Calculated properties

Q: What does PBEsol give for Al substituting for Ta in β-TaNO (P21/c) (1 in 8)?
A: The computed widest gap near the Fermi level is 1.411 eV and the computed gap between filled and empty levels is 1.411 eV.
When undoped TaNO (P21/c) is measured, the band gap is 2.5 eV.

Q: What does HISS give for a neutral Mg vacancy defect (site 2 of 2) in Mg<sub>3</sub>MnO<sub>4</sub> (Cmmm) (32 atoms per supercell) (remark: doubtful)?
A: The computed widest gap near the Fermi level is 3.020 eV.

Task: estimate the HSE06 result for CaPbHf<sub>2</sub>O<sub>6</sub> (Imm2).
Answer: computed widest gap near the Fermi level 4.492 eV and computed gap between filled and empty levels 4.492 eV

Q: What does HSE06 give for a neutral P-on-As antisite (next to 1 Ga and 3 In) in In<sub>3</sub>Ga<sub>4</sub>P<sub>5</sub>As<sub>2</sub> (Cm) (42 atoms per supercell)?
A: The computed widest gap near the Fermi level is 1.270 eV and the computed gap between filled and empty levels is 1.270 eV.

Task: estimate the RS-DDH result for Fe substituting for In in hexagonal InGaO<sub>3</sub> (sublattice concentration 1/6).
Answer: computed widest gap near the Fermi level 3.709 eV, computed gap between filled and empty levels 3.709 eV, net spin moment of the cell 5 μB and largest spin moment on one atom 4.256 μB
When undoped InGaO3 (β-Ga2O3 type, C2/m) is measured, the band gap is 3.3 eV (approximate).

Q: What does HISS give for Ga substituting for Mg in MgVO<sub>3</sub> (Cmcm) (sublattice concentration 1/6) (remark: doubtful)?
A: The computed widest gap near the Fermi level is 2.841 eV.

Task: estimate the HSE06 result for Mn substituting for Si in ZnSiO3 (Ibam) (1 in 8).
Answer: computed widest gap near the Fermi level 3.185 eV, computed gap between filled and empty levels 3.185 eV, net spin moment of the cell 3 μB and largest spin moment on one atom 2.511 μB

Q: What does HSE06 give for neutral interstitial H in ordered Cd<sub>0.25</sub>Zn<sub>0.75</sub>Te (P-4m2) (32 atoms per supercell) (remark: doubtful: a missing or small moment may come from starting with too little spin, or none)?
A: The computed widest gap near the Fermi level is 1.239 eV and the computed gap between filled and empty levels is 0.000 eV.

Task: estimate the HSE06 result for Ga substituting for Hg in ordered Hg<sub>0.25</sub>Zn<sub>0.75</sub>Se (P3m1) (sublattice concentration 1/4).
Answer: computed widest gap near the Fermi level 1.310 eV and computed gap between filled and empty levels 0.000 eV

Task: estimate the r2SCAN+D3(BJ) result for Ge substituting for Bi (3-fold site) in HP-bismuth oxide (P31c) (sublattice concentration 1/16).
Answer: computed widest gap near the Fermi level 1.083 eV and computed gap between filled and empty levels 1.083 eV
When Bi2O3 (phase not stated) is measured, the band gap is 2.8 eV (n-type).

Q: What does LDA give for H<sub>2</sub>Ti<sub>6</sub>O<sub>13</sub> (C2/m)?
A: The computed widest gap near the Fermi level is 2.909 eV and the computed gap between filled and empty levels is 2.909 eV.

Task: estimate the evGW0@r2SCAN result for a neutral Zn-on-Hg antisite in HgZn<sub>3</sub>STe<sub>3</sub> (Amm2) (32 atoms per supercell).
Answer: computed widest gap near the Fermi level 1.036 eV and computed gap between filled and empty levels 1.036 eV

Task: estimate the LAK result for Ca substituting for Mg in MgVO<sub>2</sub> (I4<sub>1</sub>/amd) (sublattice concentration 1/8).
Answer: computed widest gap near the Fermi level 1.418 eV and computed gap between filled and empty levels 1.418 eV

Q: What does LDA give for alpha-magnesium sesquicarbide?
A: The computed widest gap near the Fermi level is 1.591 eV and the computed gap between filled and empty levels is 1.591 eV.

Task: estimate the HSE06 result for a neutral F vacancy defect (2-fold site) in FrTl<sub>2</sub>F<sub>7</sub> (Cmmm) (30 atoms per supercell).
Answer: computed widest gap near the Fermi level 3.621 eV and computed gap between filled and empty levels 0.000 eV

Task: estimate the PBEsol result for Sr substituting for Ba in Ba<sub>2</sub>H<sub>3</sub>I (P-3m1) (12.5% Sr doping).
Answer: computed widest gap near the Fermi level 1.939 eV and computed gap between filled and empty levels 1.939 eV

Task: estimate the HSE06 result for Co substituting for Cu (site 2 of 2) in Cu<sub>2</sub>NiSnO<sub>4</sub> (P2/m) (12.5% Co doping).
Answer: computed widest gap near the Fermi level 1.072 eV, computed gap between filled and empty levels 1.072 eV, net spin moment of the cell 10 μB and largest spin moment on one atom 2.009 μB

Task: estimate the M08-HX result for a neutral Zn-on-W antisite (site 1 of 3) in MgZn3W4O16 (P2) (24-atom cell) (remark: doubtful).
Answer: computed widest gap near the Fermi level 3.430 eV

Task: estimate the r2SCAN result for silica (SiO<sub>2</sub>) (Im-3m).
Answer: computed widest gap near the Fermi level 6.267 eV and computed gap between filled and empty levels 6.267 eV
In experiments on SiO2 (amorphous), the band gap is 9.3 eV (photoconductivity).

Task: estimate the WC result for Ni substituting for Rh in InRhF<sub>6</sub> (R-3) (sublattice concentration 1/4).
Answer: computed widest gap near the Fermi level 1.459 eV and computed gap between filled and empty levels 0.000 eV

Task: estimate the r2SCAN result for a neutral Zn vacancy defect (site 1 of 4) in Mg<sub>3</sub>Zn<sub>4</sub>S<sub>2</sub>Se<sub>5</sub> (R3m) (42 atoms per supercell) (remark: doubtful: the moment doesn't fit the electron count, so bands are partly filled on this k-mesh).
Answer: computed widest gap near the Fermi level 1.685 eV and computed gap between filled and empty levels 0.000 eV

Task: estimate the PBEsol result for a neutral Cd vacancy (site 2 of 4) in MgCd4ZnS6 (Pm) (24-atom cell).
Answer: computed widest gap near the Fermi level 1.508 eV and computed gap between filled and empty levels 0.000 eV

Task: estimate the r2SCAN-L result for a neutral O vacancy defect (site 1 of 4) in tavorite-type LiNiSO<sub>4</sub>F (32 atoms per supercell) (remark: doubtful).
Answer: computed widest gap near the Fermi level 2.240 eV

Task: estimate the r2SCANh result for YAlCO (R-3m).
Answer: computed widest gap near the Fermi level 1.364 eV and computed gap between filled and empty levels 1.364 eV